DFT results

Crystal  Space group  Method  Result
Rb3EuSi2O7  P63/mmc  r2SCAN  energy of formation -2.76 eV/atom
Pb$_2$HIO$_6$  P1  r2SCAN  energy of formation -0.83 eV/atom
Tl2US4  No. 55  r2SCAN+rVV10  mean Bader basin volume (Tl) 30.3 Å³; mean Bader basin volume (U) 17.8 Å³; mean Bader basin volume (S) 28.0 Å³
Nb$_2$OTe$_4$Cl$_{10}$  P-1  r2SCAN+rVV10  electrons per atom (filled shells, Te 5p) 3.6; band centre from the valence band top (filled shells, Te 5p) -2.13 eV; electrons per atom (filled shells, Cl 3p) 5.4; band centre from the valence band top (filled shells, Cl 3p) -2.14 eV
1T-VS$_2$  -  r2SCAN+rVV10  nearest neighbours (V–S) 2.36 Å
Zn$_3$Al$_2$  R-3m  r2SCAN  states at the Fermi level per eV per atom of its element (Zn 3d) 0.009; states at the Fermi level per eV per atom of its element (Al 3p) 0.25
Mg$_4$Pd$_7$Au  P-1  r2SCAN  mean Bader charge (Mg) 1.58 e; mean Bader charge (Pd) -0.83 e; mean Bader charge (Au) -0.50 e
MnRuSb$_6$  C2/m  r2SCAN+rVV10  states at the Fermi level 0.035 per eV per atom
NaSr$_4$B$_3$N$_6$  Im-3m  r2SCAN  electron density of states mass 0.39 m_e; effective density of conduction states at 300 K 6.1e+18 per cm³; distance to the next conduction band 0.93 eV; hole mass 0.93 m_e; hole density of states mass 1.8 m_e; effective density of valence states at 300 K 6.2e+19 per cm³
Cu2CoTi3(PO4)6  P1  r2SCAN+U  field gradient Vzz (Co) 9.49 ×10²¹ V/m²; field gradient's asymmetry (Co) 0.20; quadrupole coupling size (Co) 96.4 MHz; highest NQR line (Co) 20.6 MHz
Ba$_3$Cu$_2$Zn$_2$As$_4$  P-3m1  r2SCAN+rVV10  absorption of a small sphere in water (400 to 700 nm) 11 μm²/μm³; absorption of a small sphere in water (700 to 1350 nm) 0.96 μm²/μm³
SrHfSiO$_5$  C2/c  r2SCAN  calculated band gap 5.34 eV